Calculations on Sn2Ge6S4TeSe3 (Cm) with PBEsol yield a mixing energy relative to SnGe3S2Se2 and SnGe3S2Te2 in the R3m structure of 5.102 meV per atom.
With LDA, we obtain for Sn2Ge6S4Te3Se (Cm, #8) (remark: doubtful: it includes the strain energy of another functional's geometry) a mixing energy relative to SnGe3S2Se2 and SnGe3S2Te2 in the R3m structure of 3.161 meV per atom.